{"formula": "Pt3ZnPbSb", "sg": "P1", "xc": "PBEsol", "ΔHf [eV per atom]": -0.32}
{"formula": "A15 V3Rh", "xc": "HSE06", "remark": "doubtful: it includes the strain energy of another functional's geometry", "ΔHf [eV per atom]": -0.45}
{"formula": "Zr2Ru3CoSi2Ge", "sg": "Amm2, orthorhombic", "xc": "PBEsol", "ΔHf [eV per atom]": -0.65}
{"formula": "Cr2NiPt5", "sg": "I4/mmm, tetragonal", "xc": "HSE06", "remark": "doubtful: it includes the strain energy of another functional's geometry", "ΔHf [eV per atom]": -0.39}
{"formula": "SrMnAlIn2", "sg": "P4/mmm, tetragonal", "xc": "r2SCAN", "remark": "not the ground state; doubtful", "ΔHf [eV per atom]": -0.07}
{"formula": "CrRh4", "sg": "I4/m, tetragonal", "xc": "MS-B86bl", "remark": "doubtful: it includes the strain energy of another functional's geometry", "ΔHf [eV per atom]": -0.08}
{"formula": "IrSi", "sg": "Pmmn", "lab value": "IrSi (Pnma): formation enthalpy -133.89 kJ/mol", "xc": "MS-B86bl", "ΔHf [eV per atom]": -0.53}
{"formula": "W2Ti3Hf2N7", "sg": "R3m, rhombohedral", "xc": "BEEF-vdW", "remark": "doubtful: it includes the strain energy of another functional's geometry", "ΔHf [eV per atom]": -1.10}
{"formula": "Nb8Co4SnSb3", "sg": "Cm, monoclinic", "xc": "PET-OMat-S (machine-learned potential)", "ΔHf [eV per atom]": -0.10}
{"formula": "Nb5CN4", "sg": "R-3m, rhombohedral", "xc": "MACE-MPA-0 (machine-learned potential)", "ΔHf [eV per atom]": -0.85}
{"formula": "Li2PtH6", "sg": "Fm-3m, cubic", "xc": "PBEsol", "ΔHf [eV per atom]": -0.43}
{"formula": "MgIr2O6", "sg": "Cmmm, orthorhombic", "xc": "r2SCAN", "ΔHf [eV per atom]": -1.32}
{"formula": "Sc3BiSeS5", "sg": "P21/m, monoclinic", "xc": "MACE-MPA-0 (machine-learned potential)", "ΔHf [eV per atom]": -1.46}
{"formula": "Ag2SnSiTe4", "sg": "P1, triclinic", "xc": "r2SCAN", "remark": "doubtful: it includes the strain energy of another functional's geometry", "ΔHf [eV per atom]": -0.04}
{"formula": "Pb3SnCd2Te6", "sg": "P3m1, trigonal", "xc": "PBEsol", "ΔHf [eV per atom]": -0.32}
{"formula": "Cr2Rh3", "sg": "I4/mmm, tetragonal", "xc": "PBEsol", "ΔHf [eV per atom]": -0.08}